DFT results

## transition state for diffusion of O into the Al-terminated θ-CuAl2(001) surface, 1.4 O atoms/nm², between its most stable site on the surface and that up to 2.15 Å deep
rev-vdW-DF2 results
h_O above the clean-surface top atomic plane: -0.66 angstrom
shortest d(O–Al): 1.82 angstrom
partial charge on O from Bader analysis: -1.76 e

## substitutional O on the Ti site 4.2 Å below the Si-terminated C49-TiSi2(021) surface, axes a < c < b, O relaxes off the site
rev-vdW-DF2 results
remark: the real surface would probably be partly covered by its own adatoms
h_O above the clean-surface top atomic plane: -2.83 angstrom
off-centre displacement of the oxygen atom: 1.72 angstrom
shortest d(O–Si): 1.80 angstrom
shortest d(O–Ti): 2.13 angstrom
partial charge on O from Bader analysis: -1.65 e
maximal displacement magnitude among host atoms: 0.26 angstrom

## O in place of one Ru atom in the top plane of the Ru(10-10) surface, O relaxes off the site
rev-vdW-DF2 results
remark: metastable, as the impurity lies lower away from the site
h_O above the clean-surface top atomic plane: 0.98 angstrom
off-centre displacement of the oxygen atom: 2.09 angstrom
shortest d(O–Ru): 1.86 angstrom
partial charge on O from Bader analysis: -0.77 e
maximal displacement magnitude among host atoms: 0.11 angstrom

## subsurface interstitial O under the Pt(111) surface, 2.1 O atoms/nm², most stable site up to 2.15 Å deep
rev-vdW-DF2 results
h_O above the clean-surface top atomic plane: -1.45 angstrom
shortest d(O–Pt): 2.02 angstrom
partial charge on O from Bader analysis: -0.67 e

## O_Al in γ-TiAl(110) (Al termination, depth 2.7 Å), indices of the four-atom cell, O relaxes off the site
rev-vdW-DF2 results
h_O above the clean-surface top atomic plane: -2.72 angstrom
off-centre displacement of the oxygen atom: 2.18 angstrom
shortest d(O–Al): 1.98 angstrom
shortest d(O–Ti): 2.05 angstrom
partial charge on O from Bader analysis: -1.52 e
maximal displacement magnitude among host atoms: 0.09 angstrom

## activated complex for oxygen diffusion into the (111) face of NiSi terminated by nickel and silicon, axes b < a < c, 1.3 O atoms/nm², between its most stable site on the surface and that up to 2.15 Å deep
rev-vdW-DF2 results
remark: the saddle leads to a state with a displaced host atom
h_O above the clean-surface top atomic plane: -2.26 angstrom
shortest d(O–Si): 1.74 angstrom
shortest d(O–Ni): 1.97 angstrom
partial charge on O from Bader analysis: -1.55 e

## O in place of one Si atom in the top plane of the Si-terminated tetragonal MoSi2(112) surface, O relaxes off the site
rev-vdW-DF2 results
h_O above the clean-surface top atomic plane: 0.39 angstrom
off-centre displacement of the oxygen atom: 2.04 angstrom
shortest d(O–Si): 1.63 angstrom
shortest d(O–Mo): 2.07 angstrom
partial charge on O from Bader analysis: -1.32 e
maximal displacement magnitude among host atoms: 0.57 angstrom

## subsurface O interstitial at the Si-terminated NbSi2(10-12) surface, the most weakly bound atom of an adsorbed layer of 4.9 O atoms/nm² (5 per cell), with the others left on the surface, most stable site up to 2.15 Å deep
rev-vdW-DF2 results
h_O above the clean-surface top atomic plane: -1.16 angstrom
shortest d(O–Si): 1.72 angstrom
distance between O and its nearest O neighbour in the adsorbed layer: 2.42 angstrom
partial charge on O from Bader analysis: -1.63 e

## subsurface O interstitial in Cu(111), the most weakly bound atom of an adsorbed layer of 15.8 O atoms/nm² (8 per cell), with the others left on the surface, most stable site 2.15 to 4.3 Å deep
rev-vdW-DF2 results
remark: metastable, as a structure with a displaced host atom lies over 1 eV lower
h_O above the clean-surface top atomic plane: -3.00 angstrom
shortest d(O–Cu): 1.95 angstrom
distance between O and its nearest O neighbour in the adsorbed layer: 4.62 angstrom
partial charge on O from Bader analysis: -1.09 e

## ferromagnetic Co(0001) slab with one O-for-Co substitution 1.9 Å below the surface, O relaxes off the site
rev-vdW-DF2 results
remark: metastable, as the impurity lies over 1 eV lower away from the site
h_O above the clean-surface top atomic plane: -0.95 angstrom
off-centre displacement of the oxygen atom: 1.57 angstrom
shortest d(O–Co): 1.85 angstrom
partial charge on O from Bader analysis: -1.00 e
change in the slab's magnetic moment: -0.9 μB
maximal displacement magnitude among host atoms: 0.22 angstrom

## subsurface O interstitial in Ir(111), the most weakly bound atom of an adsorbed layer of 5.2 O atoms/nm² (3 per cell), with the others left on the surface, most stable site up to 2.15 Å deep
rev-vdW-DF2 results
h_O above the clean-surface top atomic plane: -0.36 angstrom
shortest d(O–Ir): 1.91 angstrom
distance between O and its nearest O neighbour in the adsorbed layer: 2.54 angstrom
partial charge on O from Bader analysis: -0.86 e

## O in place of one Si atom in the top plane of the Si-terminated TaSi2(10-12) surface, O relaxes off the site
rev-vdW-DF2 results
h_O above the clean-surface top atomic plane: 0.32 angstrom
off-centre displacement of the oxygen atom: 1.66 angstrom
shortest d(O–Ta): 1.94 angstrom
partial charge on O from Bader analysis: -1.06 e
maximal displacement magnitude among host atoms: 0.19 angstrom

## single O-for-Si substitution 5.0 Å under the mixed Si–Ti termination of TiSi(210), axes b < c < a
rev-vdW-DF2 results
h_O above the clean-surface top atomic plane: -5.16 angstrom
off-centre displacement of the oxygen atom: 0.73 angstrom
shortest d(O–Ti): 1.91 angstrom
partial charge on O from Bader analysis: -1.29 e
maximal displacement magnitude among host atoms: 0.36 angstrom

## O in place of one Si atom 3.5 Å below the Ni-terminated δ-Ni2Si(100) surface, axes b < a < c
rev-vdW-DF2 results
h_O above the clean-surface top atomic plane: -3.29 angstrom
off-centre displacement of the oxygen atom: 0.78 angstrom
shortest d(O–Ni): 1.93 angstrom
partial charge on O from Bader analysis: -0.95 e
maximal displacement magnitude among host atoms: 0.38 angstrom

## O in place of one Ni atom 3.8 Å below the Si-terminated NiSi2(111) surface, O relaxes off the site
rev-vdW-DF2 results
h_O above the clean-surface top atomic plane: -2.73 angstrom
off-centre displacement of the oxygen atom: 1.26 angstrom
shortest d(O–Si): 1.68 angstrom
partial charge on O from Bader analysis: -1.63 e
maximal displacement magnitude among host atoms: 0.34 angstrom

## substitutional O at the Co site 0.7 Å below the Si-terminated CoSi2(111) surface, O relaxes off the site
rev-vdW-DF2 results
h_O above the clean-surface top atomic plane: 0.88 angstrom
off-centre displacement of the oxygen atom: 1.70 angstrom
shortest d(O–Si): 1.71 angstrom
partial charge on O from Bader analysis: -1.56 e
maximal displacement magnitude among host atoms: 0.60 angstrom